MACE-MPA-0+D3(BJ) (machine-learned potential) run on ZrMgSe2 [P6_3/mmc] finished: G_Hill = 52.98 GPa, Young's modulus (Voigt–Reuss–Hill average) = 135.5 GPa, stiffness matrix element C11 = 147.6 GPa, stiffness matrix element C12 = 59.91 GPa, stiffness matrix element C13 = 80.89 GPa, stiffness matrix element C33 = 198.3 GPa
PET-OMAD-S (machine-learned potential) run on Cd4HgS2Te3 [R3m] finished: G_Hill = 13.68 GPa, Young's modulus (Voigt–Reuss–Hill average) = 37.30 GPa, stiffness matrix element C11 = 68.33 GPa, stiffness matrix element C12 = 34.99 GPa, stiffness matrix element C13 = 32.00 GPa, stiffness matrix element C33 = 75.64 GPa
SevenNet-l3i5 (machine-learned potential) run on ZnNiCo2Sc4 [R-3m] finished: G_Hill = 29.35 GPa, Young's modulus (Voigt–Reuss–Hill average) = 80.32 GPa, stiffness matrix element C11 = 142.5 GPa, stiffness matrix element C12 = 89.18 GPa, stiffness matrix element C13 = 82.69 GPa, stiffness matrix element C33 = 124.0 GPa
MACE-MPA-0 (machine-learned potential) run on Hg2CdMgTe4 [P3m1] finished: G_Hill = 12.45 GPa, Young's modulus (Voigt–Reuss–Hill average) = 33.18 GPa, stiffness matrix element C11 = 51.98 GPa, stiffness matrix element C12 = 28.28 GPa, stiffness matrix element C13 = 20.17 GPa, stiffness matrix element C33 = 56.07 GPa
MACE-MPA-0 (machine-learned potential) run on Hg3S2Se [P-4m2] finished: G_Hill = 14.10 GPa, Young's modulus (Voigt–Reuss–Hill average) = 38.32 GPa, stiffness matrix element C11 = 69.94 GPa, stiffness matrix element C12 = 23.93 GPa, stiffness matrix element C13 = 40.45 GPa, stiffness matrix element C33 = 56.15 GPa
PET-OMat-S (machine-learned potential) run on Sc2CS [P-4m2] finished: G_Hill = 28.37 GPa, Young's modulus (Voigt–Reuss–Hill average) = 76.71 GPa, stiffness matrix element C11 = 144.8 GPa, stiffness matrix element C12 = 36.73 GPa, stiffness matrix element C13 = 72.08 GPa, stiffness matrix element C33 = 128.0 GPa
PET-OMat-S+D3(BJ) (machine-learned potential) run on NbCu3Se3Te [R3m] finished: G_Hill = 25.09 GPa, Young's modulus (Voigt–Reuss–Hill average) = 62.67 GPa, stiffness matrix element C11 = 67.87 GPa, stiffness matrix element C12 = 21.15 GPa, stiffness matrix element C13 = 30.40 GPa, stiffness matrix element C33 = 78.05 GPa
DFT-r2SCAN run on MnNbAs [P-62m] (remark: not the ground state; doubtful) finished: G_Hill = 63.46 GPa, Young's modulus (Voigt–Reuss–Hill average) = 164.8 GPa, stiffness matrix element C11 = 195.1 GPa, stiffness matrix element C12 = 73.56 GPa, stiffness matrix element C13 = 124.3 GPa, stiffness matrix element C33 = 220.5 GPa
rVV10 run on C18H14N2O2S2 [P21/c] finished: G_Hill = 5.27 GPa, Young's modulus (Voigt–Reuss–Hill average) = 14.30 GPa, Poisson's ratio νH in the Hill approximation = 0.356
PET-OMAD-S (machine-learned potential) run on Hg3AsI3 [Pm] finished: G_Hill = 5.79 GPa, Young's modulus (Voigt–Reuss–Hill average) = 15.31 GPa, Poisson's ratio νH in the Hill approximation = 0.321, longitudinal sound velocity vl (polycrystalline) = 1.802 km/s, vt (polycrystal) = 0.925 km/s, θD from elastic constants = 92.52 K
PET-OMat-S (machine-learned potential) run on Ni2In [Fd-3m] finished: G_Hill = 37.11 GPa, Young's modulus (Voigt–Reuss–Hill average) = 101.9 GPa, total energy with respect to the P63/mmc structure = -21.07 meV/atom, Poisson's ratio νH in the Hill approximation = 0.372, longitudinal sound velocity vl (polycrystalline) = 4.461 km/s, vt (polycrystal) = 2.010 km/s
PET-OMAD-S (machine-learned potential) run on D022 Pd3Ta finished: G_Hill = 93.66 GPa, Young's modulus (Voigt–Reuss–Hill average) = 246.2 GPa, stiffness matrix element C11 = 300.1 GPa, stiffness matrix element C12 = 193.4 GPa, stiffness matrix element C13 = 170.7 GPa, stiffness matrix element C33 = 322.6 GPa
PBEsol+D3(BJ) run on Ba2PbS3 [P-3m1] finished: G_Hill = 28.97 GPa, Young's modulus (Voigt–Reuss–Hill average) = 74.56 GPa, stiffness matrix element C11 = 94.67 GPa, stiffness matrix element C12 = 31.34 GPa, stiffness matrix element C13 = 47.88 GPa
rVV10 run on C7H3F2P [P2_1/m] finished: G_Hill = 3.43 GPa, Young's modulus (Voigt–Reuss–Hill average) = 9.27 GPa, Poisson's ratio νH in the Hill approximation = 0.351
DFT (LDA) run on RhSBr [P3m1] finished: G_Hill = 19.73 GPa, Young's modulus (Voigt–Reuss–Hill average) = 51.02 GPa, stiffness matrix element C11 = 132.1 GPa, stiffness matrix element C12 = 38.90 GPa, stiffness matrix element C13 = 24.24 GPa
PET-OMat-S (machine-learned potential) run on ZnCu2GeS3Te [Aem2] finished: G_Hill = 27.48 GPa, Young's modulus (Voigt–Reuss–Hill average) = 72.07 GPa, max. Γ phonon freq. (computed cell) = 337.2 cm-1, E − E(Cm ordering) = 2.432 meV/atom, Poisson's ratio νH in the Hill approximation = 0.311, longitudinal sound velocity vl (polycrystalline) = 4.560 km/s
rigid-ion Morse (force field) run on CoMgO2 [Pmmm] finished: G_Hill = 97.56 GPa, Young's modulus (Voigt–Reuss–Hill average) = 244.1 GPa, Poisson's ratio νH in the Hill approximation = 0.251, longitudinal sound velocity vl (polycrystalline) = 7.650 km/s, vt (polycrystal) = 4.410 km/s, θD from elastic constants = 687.5 K
PET-OMat-S (machine-learned potential) run on Bi2PbBa2 [Cmc2_1] finished: G_Hill = 7.67 GPa, Young's modulus (Voigt–Reuss–Hill average) = 20.33 GPa, Poisson's ratio νH in the Hill approximation = 0.326, longitudinal sound velocity vl (polycrystalline) = 2.064 km/s, vt (polycrystal) = 1.049 km/s, θD from elastic constants = 100.0 K
PET-OMat-S (machine-learned potential) run on AgPt4Y [F-43m] finished: G_Hill = 64.78 GPa, Young's modulus (Voigt–Reuss–Hill average) = 171.3 GPa, stiffness matrix element C11 = 231.3 GPa, stiffness matrix element C12 = 125.5 GPa, stiffness matrix element C44 = 74.17 GPa, Poisson's ratio νH in the Hill approximation = 0.322
DFT-PBEsol run on AlIn4P2Sb3 [Imm2] finished: G_Hill = 24.80 GPa, Young's modulus (Voigt–Reuss–Hill average) = 64.29 GPa, Poisson's ratio νH in the Hill approximation = 0.296, theoretical Vickers hardness (Hv, empirical model) = 3.744 GPa, longitudinal sound velocity vl (polycrystalline) = 4.083 km/s, vt (polycrystal) = 2.197 km/s
DFT-r2SCAN run on Cd2Mg2SeTe3 [P3m1] finished: G_Hill = 14.07 GPa, Young's modulus (Voigt–Reuss–Hill average) = 37.86 GPa, stiffness matrix element C11 = 61.33 GPa, stiffness matrix element C12 = 33.76 GPa, stiffness matrix element C13 = 27.38 GPa
MACE-MPA-0+D3(BJ) (machine-learned potential) run on ordered Mg0.5Hg0.5S [P3m1] finished: G_Hill = 12.76 GPa, Young's modulus (Voigt–Reuss–Hill average) = 35.59 GPa, stiffness matrix element C11 = 77.95 GPa, stiffness matrix element C12 = 52.36 GPa, stiffness matrix element C13 = 40.21 GPa, stiffness matrix element C33 = 83.78 GPa
MACE-MPA-0 (machine-learned potential) run on Ta5Mn4Ir [P4/mmm] finished: G_Hill = 77.80 GPa, Young's modulus (Voigt–Reuss–Hill average) = 209.6 GPa, stiffness matrix element C11 = 377.6 GPa, stiffness matrix element C12 = 155.9 GPa, stiffness matrix element C13 = 199.2 GPa, stiffness matrix element C33 = 234.4 GPa
SevenNet-0 (machine-learned potential) run on CuInSb [F-43m] finished: G_Hill = 6.71 GPa, Young's modulus (Voigt–Reuss–Hill average) = 19.41 GPa, stiffness matrix element C11 = 70.26 GPa, stiffness matrix element C12 = 53.98 GPa, stiffness matrix element C44 = 5.90 GPa, Poisson's ratio νH in the Hill approximation = 0.446
SevenNet-0 (machine-learned potential) run on Zn3CdIr4Rh4Al4 [P-43m] finished: G_Hill = 44.57 GPa, Young's modulus (Voigt–Reuss–Hill average) = 124.6 GPa, stiffness matrix element C11 = 250.9 GPa, stiffness matrix element C12 = 179.8 GPa, stiffness matrix element C44 = 51.87 GPa, Poisson's ratio νH in the Hill approximation = 0.398
MACE-MPA-0 (machine-learned potential) run on CsCl-type InLa [Pm-3m] finished: G_Hill = 14.33 GPa, Young's modulus (Voigt–Reuss–Hill average) = 39.07 GPa, stiffness matrix element C11 = 53.40 GPa, stiffness matrix element C12 = 44.52 GPa, stiffness matrix element C44 = 29.70 GPa, Poisson's ratio νH in the Hill approximation = 0.363
PET-OMat-S (machine-learned potential) run on CuSnSiP3 [Cm] finished: G_Hill = 36.54 GPa, Young's modulus (Voigt–Reuss–Hill average) = 94.21 GPa, Poisson's ratio νH in the Hill approximation = 0.289, longitudinal sound velocity vl (polycrystalline) = 5.480 km/s, vt (polycrystal) = 2.985 km/s, θD from elastic constants = 362.4 K
MACE-MPA-0 (machine-learned potential) run on Al3CoAg2 [P4/mmm] finished: G_Hill = 36.79 GPa, Young's modulus (Voigt–Reuss–Hill average) = 99.07 GPa, stiffness matrix element C11 = 168.5 GPa, stiffness matrix element C12 = 77.01 GPa, stiffness matrix element C13 = 90.66 GPa, stiffness matrix element C33 = 122.6 GPa
SevenNet-l3i5 (machine-learned potential) run on SbB4N5 [I-4] (remark: doubtful: the cell is unstable against strain in DFT) finished: G_Hill = 158.4 GPa, Young's modulus (Voigt–Reuss–Hill average) = 410.6 GPa, stiffness matrix element C11 = 493.5 GPa, stiffness matrix element C12 = 217.1 GPa, stiffness matrix element C13 = 263.7 GPa, stiffness matrix element C33 = 559.7 GPa
DFT-r2SCAN run on AuLaCaSSe2 [Cmcm] finished: G_Hill = 18.69 GPa, Young's modulus (Voigt–Reuss–Hill average) = 50.21 GPa, Poisson's ratio νH in the Hill approximation = 0.344, longitudinal sound velocity vl (polycrystalline) = 3.535 km/s, vt (polycrystal) = 1.726 km/s
PET-OMAD-S (machine-learned potential) run on In5BAs4Sb2 [P3m1] finished: G_Hill = 17.10 GPa, Young's modulus (Voigt–Reuss–Hill average) = 46.22 GPa, stiffness matrix element C11 = 68.58 GPa, stiffness matrix element C12 = 44.38 GPa, stiffness matrix element C13 = 34.68 GPa, stiffness matrix element C33 = 106.8 GPa
DFT-PBEsol run on In2Zn2N2SO [Pm] finished: G_Hill = 37.02 GPa, Young's modulus (Voigt–Reuss–Hill average) = 99.77 GPa, Poisson's ratio νH in the Hill approximation = 0.347, longitudinal sound velocity vl (polycrystalline) = 5.217 km/s, vt (polycrystal) = 2.522 km/s, θD from elastic constants = 338.0 K